Simulation summary

compound; case; functional; remark; shortest adsorbate–surface H–Ti distance [Å]
H2 adsorbed on bare TiSi2(001), Strukturbericht type C54; intact molecule, surface coverage 0.64 nm^-2; rev-vdW-DF2; "the thin slab distorts; the surface is metastable, as it has a lower form"; 2.04